Simulation summary

With r2SCAN+rVV10, we obtain for a (001) slab of CsYZn2Se4 (#12) an ionization energy of 3.61 eV.

With r2SCAN+rVV10, we obtain for ZnBeS2 (#122) a net magnetization of 0.00 Bohr magnetons per atom.

Calculations on ⅔ CH3 + ⅓ SiH3 on Si(111) at −2.5% strain with DFT-PBEsol yield a grafting energy E_graft of 0.286 eV per site.

Calculations on a (11-21) slab of ZrTcP (#189) with RPBE (remark: on the ZrP side of (11−21), nearest to Tc) yield a DFT-RPBE N2 dissociation barrier starting from the gas-phase molecule of 0.39 eV, an activation barrier Ea for N2(ads) dissociation calculated with the RPBE functional of 0.87 eV, an ETS for N2 dissociation in RPBE of 0.39 eV and a RPBE dissociative adsorption energy of N2 (adjacent fragments) of -1.22 eV.

Calculations on a (010) slab of orthorhombic Ag3Sn with DFT-r2SCAN yield a surface formation energy of 0.71 J/m².

Calculations on CsPt2Ga (#166) with DFT-PBE yield a heat of formation of -0.37 eV per atom.

Calculations on CeNi3 (#166) with DFT-r2SCAN yield a heat of formation of -0.33 eV per atom.

With PBEsol barriers and modes in the five-frequency model, we obtain for copper containing trace thallium at 237 °C under an applied +0.5 GPa (remark: positive pressure is hydrostatic tension) a log10 of the impurity diffusion coefficient in cm² s⁻¹ of -19.34.